First-principles data

Compound  System  Method  Remark  Result
β-phase Si3N4 (0001) surface with areal densities of 6.0 NH2/nm² and 6.0 NH/nm²  band of the N-H stretch of hydrogen-bonded NH bonded to two Si (the lower in wavenumber of 2 such; one mode per cell) at the reacting site after the step N-H* + SiCl4 → N-SiCl3* + HCl, 1.5 nm² per periodic cell  PBEsol  not checked against measurements; the product may have lower forms  absolute IR intensity A per cell (E-field perpendicular to the surface) 190 km/mol
dimerized Si(100) slab (2×1 reconstruction, one terminal H per dimer atom)  band of the antisymmetric deformation of CH3 bonded to C (mixed with the scissor of CH2 bonded to C and N; 15 modes per cell) at the reacting site after the step Si-H* + Hf(NEt2)4 → Si-Hf(NEt2)3* + HNEt2, 1.2 nm² per periodic cell  PBEsol  not checked against measurements; the product may have lower forms; rough, from few k-points  in-plane IR intensity per cell (x + y) 130 km/mol
α-cristobalite SiO2(101) with 4.9 single silanols per nm²  band of the bend of OH bonded to Hf and In (one mode per cell) at the reacting site after the step Hf-O-H* + InMe3 → Hf-O-InMe2* + CH4 (earlier: HfCl4 binds at O-H and loses Cl as HCl, then H2O replaces the grafted group's Cl with OH, releasing HCl (three times)), 1.6 nm² cell  r2SCAN+rVV10  not checked against measurements; the product may have lower forms  absolute IR intensity A per cell (E-field perpendicular to the surface) 0.5 km/mol